DFT results

| compound | symmetry | system | method | remark | electron band mass [m0] | experiment |
|---|---|---|---|---|---|---|
| MgZnSe2 | P3m1 | - | PBE+D3(BJ) | - | 0.13 | - |
| HfZr2SiO8 | Amm2, no. 38 | - | LAK | - | 0.89 | - |
| MgBi2TiO6 | R3, no. 146 | +0.8% biaxial strain in the (0001) plane | RPBE | - | 0.93 | - |
| CsLi3S2 | P-3m1, no. 164 | - | PBE | - | 0.44 | - |
| Ca4HfO6 | R-3c, no. 167 | - | PBEsol | doubtful | 1.37 | - |
| BiSbO4 | Cmmm | - | PBE | - | 0.37 | - |
| Na2TiO3 | C2/c, no. 15 | +0.5% uniaxial strain along [001] | PBEsol | - | 2.60 | - |
| PbCdI4 | P3m1, no. 156 | - | r2SCAN+rVV10 | - | 0.52 | - |
| W3MoSe8 | Pmm2, no. 25 | +3.6% uniaxial strain along [010], other dimensions held | GFN1-xTB (tight binding) | - | 0.77 | - |
| Mg2Hg3Te5 | Imm2, no. 44 | +1.5% shear strain between [100] and [010] | PBEsol | - | 0.04 | - |
| InGa3P4 | R3m, no. 160 | +1.5% biaxial strain in the (0001) plane | MS2 | - | 0.17 | - |
| Ag2PbSnSe4 | I-4, no. 82 | - | PBE+D3 | - | 0.40 | - |
| Sc5GaN6 | P2/m | - | PBEsol | doubtful: the gap is so narrow that the bands may be inverted | 0.20 | - |
| Pb2ZrTiO6 | Amm2, no. 38 | +2% uniaxial strain along [100] | PBEsol+U | - | 0.30 | - |
| NaAgCl2 | P-3m1, no. 164 | -2.25% biaxial strain in the (0001) plane | PBE | - | 0.40 | - |
| Rb3Na2Br5 | I4/mmm, no. 139 | at 4 GPa | PBE | - | 0.35 | - |
| YGaAl2N4 | C2/m, no. 12 | +1% uniaxial strain along [100], other dimensions held | PBEsol | - | 0.44 | - |
| TiO2-II | Pbcn, no. 60 | - | LDA | doubtful | 1.91 | TiO2 (anatase, I41/amd): electron mass = 1 m_e (approximate) |
| AlB2N3 | Fmm2, no. 42 | - | vdW-DF-cx | - | 0.59 | - |
| K2BiCPO7 | P21/m | - | PBEsol | - | 1.09 | - |
| TiPtS4 | P2/m, no. 10 | on the lattice of HfPtS4 | PBE | doubtful | 1.38 | - |
| Ba3Ti2SnO9 | Cmmm | -1.2% uniaxial strain along [100] | r2SCAN+D3(BJ)-ATM | doubtful | 1.55 | - |
| α-Rh2O3 | - | +3% biaxial strain in the (0001) plane, other dimensions held | PBE | - | 2.15 | - |
| MgZn5O6 | Cm, no. 8 | -3.6% biaxial strain in the (001) plane, other dimensions held | PBE | - | 0.20 | - |